Computed values

(33-1)-oriented C₁₂Cd₁₁N₂₄Ti surface (C2/m) / r2SCAN meta-GGA / surface energy 0.43 J/m²
Se₅V (P-1), spin polarisation off / r2SCAN+rVV10 / density 5.10 g/cm³ / cohesive energy 3.45 eV/atom
NiAs-type MnSb / r2SCAN+rVV10 / energy of formation -0.24 eV per atom [expt.: formation enthalpy = -27.2 kJ/mol (hexagonal, 298 K)]
hatchite (AgAs₂PbS₅Tl), Fe incorporated on the As sublattice (Fe_As) / the study of a defect (r2SCAN+rVV10, against HSE06's band edges) / defect's formation energy in mid-gap, under the growth that favours it 1.23 eV
SbAs2TeSe2 (P-3m1) / r2SCAN+D4 / net moment 0.00 μB per atom
InSbTe3 (R3m) / rev-vdW-DF2 / energy of formation -0.18 eV per atom
Cu₂NbNi₅ (I4/mmm) / r2SCAN meta-GGA / bulk modulus 208 GPa
AuCd₃ (P-3c1) / r2SCAN+rVV10 / energy of formation -0.16 eV per atom
BeCo₂Si (P4/mmm) / r2SCAN meta-GGA / energy of formation -0.45 eV per atom
BiK₃O₄ (P-1) / G0W0 with spin-orbit coupling / theoretical band gap 3.76 eV
BiLi₃O₅Si (Pna2₁) / r2SCAN meta-GGA / volume 11.6 Å³ per atom
MoRu₃Y₂ (R-3m) / r2SCAN+rVV10 / volume 18.0 Å³ per atom
ThNi5Si3 (Pnma), (100) surface / the study of adsorption in HSE06 (starting from r2SCAN's structures) / adsorption energy of H by HSE06 -0.79 eV / adsorption energy of CO by HSE06 -1.711 eV / adsorption energy of H less that of CO by HSE06 0.92 eV
Cu₂Ga₃Hf₂ (I4/mmm) / r2SCAN meta-GGA / net moment 0.00 μB per atom
F₄Li₂Mg (P4₁22) / r2SCAN meta-GGA / bulk modulus 66 GPa
AsBa₃P₂ (P-62m) / r2SCAN+rVV10 / theoretical least direct gap 0.81 eV
GaSb₂Te (P4/mmm) / r2SCAN+rVV10 / energy of formation -0.05 eV per atom
Zr3AlO (Cmcm) / r2SCAN+rVV10 / shear modulus 84 GPa / Young's modulus 212 GPa
CrO₃₂Y₁₅ (Cm) / r2SCAN meta-GGA (remark: the magnetic order is undecided) / net moment 0.06 μB per atom
Ca8La8Co7RhNb8O48 (P1) / r2SCAN+U / largest atomic moment 2.62 μB / magnetisation 0.02 T / lead of parallel spins over the best other order -6 meV per magnetic atom
O₆Sc₃V (R-3), start: r²SCAN / spin-polarised G₀W₀@r2SCAN / margin from the conduction edge up to the lowest empty d level by G0W0 from r2SCAN 0.00 eV
CrCuO₄ (Cmcm) / r2SCAN+U+rVV10 / energy of formation -1.34 eV per atom
(101)-oriented GaHfRh₂ surface (I4/mmm) / r2SCAN meta-GGA / work function 4.58 eV
CrLa₂O₆ (C2/c) / a search for surface states (r2SCAN) (remark: may differ on a face or cut of like energy) / theoretical semilocal surface band gap 2.01 eV